Simulation summary

(La, Al) co-doped Ruddlesden-Popper Sr₅Ti₄O₁₃ (2 La on Sr sites and 2 Al on Ti sites per 2 formula units), lowest arrangement found, stress-free, space group P-1 by PBEsol (remark: not checked against measurements; its symmetry isn't settled) => frequency of the lowest optical mode at Γ in the 44-atom cell without LO-TO splitting 23 cm^-1, ω_max(Γ) (optical modes, 44-atom cell, no LO-TO splitting) 829 cm^-1
Sr₅Ti₄O₁₃ in the Ruddlesden-Popper structure with 1 substitutional Hf on the Ti sublattice per 2-formula-unit cell, stress-free, space group P1 by PBEsol (remark: not checked against measurements) => frequency of the lowest optical mode at Γ in the 44-atom cell without LO-TO splitting 31 cm^-1, ω_max(Γ) (optical modes, 44-atom cell, no LO-TO splitting) 829 cm^-1
perovskite phase of KTaO₃, (111) film at -2% biaxial strain, space group R-3m by PBEsol (remark: not checked against measurements) => frequency of the lowest optical mode at Γ in the 20-atom cell without LO-TO splitting 64 cm^-1, ω_max(Γ) (optical modes, 20-atom cell, no LO-TO splitting) 956 cm^-1
Ba₄Zr₃O₁₀ (Ruddlesden-Popper), (001) film at 0% biaxial strain, space group Cmce by PBEsol (remark: not checked against measurements; its symmetry isn't settled) => frequency of the lowest optical mode at Γ in the 34-atom cell without LO-TO splitting 18 cm^-1, ω_max(Γ) (optical modes, 34-atom cell, no LO-TO splitting) 782 cm^-1
Ba₄Hf₃O₁₀ (Ruddlesden-Popper), (001) film at -2% biaxial strain, space group Cmce by PBEsol (remark: not checked against measurements) => frequency of the lowest optical mode at Γ in the 34-atom cell without LO-TO splitting 51 cm^-1, ω_max(Γ) (optical modes, 34-atom cell, no LO-TO splitting) 852 cm^-1
rock-salt MgO with 2 Cd for Mg in 16 formula units, one quasi-random cell, stress-free, space group Fmmm by PBEsol (remark: not checked against measurements) => frequency of the lowest optical mode at Γ in the 32-atom cell without LO-TO splitting 135 cm^-1, ω_max(Γ) (optical modes, 32-atom cell, no LO-TO splitting) 597 cm^-1
a (110) superlattice of perovskite BaTiO3 and BaZrO3, 3 and 1 cation planes in turn, stress-free, space group Pmm2 by PBEsol (remark: not checked against measurements) => frequency of the lowest optical mode at Γ in the 40-atom cell without LO-TO splitting 81 cm^-1, ω_max(Γ) (optical modes, 40-atom cell, no LO-TO splitting) 798 cm^-1
perovskite (KTaO₃)_8 containing 1 substitutional Nb at Ta positions, stress-free, space group R3m by PBEsol (remark: not checked against measurements) => frequency of the lowest optical mode at Γ in the 40-atom cell without LO-TO splitting 57 cm^-1, ω_max(Γ) (optical modes, 40-atom cell, no LO-TO splitting) 916 cm^-1
anatase-type TiO₂ with Ti-site co-doping by 1 In and 1 V per 16 formula units, lowest arrangement found, stress-free, space group P1 by PBEsol (remark: not checked against measurements) => frequency of the lowest optical mode at Γ in the 48-atom cell without LO-TO splitting 34 cm^-1, ω_max(Γ) (optical modes, 48-atom cell, no LO-TO splitting) 926 cm^-1
perovskite BaTiO3 with 1 Na for Ba and 1 Ta for Ti in 8 formula units, one quasi-random cell, stress-free, space group Cm by PBEsol (remark: not checked against measurements) => frequency of the lowest optical mode at Γ in the 40-atom cell without LO-TO splitting 91 cm^-1, ω_max(Γ) (optical modes, 40-atom cell, no LO-TO splitting) 820 cm^-1
(110) SrTiO₃/SrZrO₃ perovskite SL, 3 and 1 cation planes in turn, stress-free, space group P21 by PBEsol (remark: not checked against measurements) => frequency of the lowest optical mode at Γ in the 80-atom cell without LO-TO splitting 37 cm^-1, ω_max(Γ) (optical modes, 80-atom cell, no LO-TO splitting) 834 cm^-1
Sb-doped rutile TiO₂ (4 Sb on Ti sites and 1 Ti vacancy per 16 formula units), lowest arrangement found, stress-free, space group C2/m by PBEsol (remark: not checked against measurements; the rutile cell can't hold a distortion that may lower it) => frequency of the lowest optical mode at Γ in the 47-atom cell without LO-TO splitting 30 cm^-1, ω_max(Γ) (optical modes, 47-atom cell, no LO-TO splitting) 864 cm^-1